Computed values

formula  case  functional  remark  result
freestanding (110)-oriented tetragonal Hf0.5Zr0.5O2 (P42/nmc) thin film with a thickness of 12 cation layers  indexed on a 3.6 × 3.6 × 5.2 Å cell, Hf and Zr in alternate planes, bare  one-shot HSE06 on r2SCAN+rVV10 orbitals and geometries  not checked against measurements; it may have no barrier to the lower form; only metastable; the k-mesh can miss a band edge  higher of the two faces' vacuum levels minus the valence band edge energy 8.30 eV; surface ionization potential on the side where the vacuum level lies lower 8.10 eV; electron affinity (E_vac − EC), higher-E_vac face 3.10 eV; χ (surface with lower E_vac) 2.90 eV; calculated VBM–CBM gap (counting any surface states) 5.2 eV
slab model of the monoclinic HfO2 (001) surface (P21/c, free-standing, 6 cation layers)  2×1 cell, bare, doped with 2 N for O and 1 O vacancy per 53 Å² cell, dopants in the middle layers  r2SCAN+rVV10  not checked against measurements; the k-mesh can miss a band edge  higher of the two faces' vacuum levels minus the valence band edge energy 7.22 eV; surface ionization potential on the side where the vacuum level lies lower 7.07 eV; electron affinity (E_vac − EC), higher-E_vac face 3.78 eV; χ (surface with lower E_vac) 3.63 eV; calculated VBM–CBM gap (counting any surface states) 3.4 eV
antipolar o-ZrO2 (100) film (Pbca, freestanding, 6 cation layers thick)  indexed on a 10.1 × 5.3 × 5.1 Å cell, 2×1 cell, bare  r2SCAN+rVV10  the same calculation in HSE06 missed its lab check; the k-mesh can miss a band edge  IP (bulk VBM, average of both sides) 8.22 eV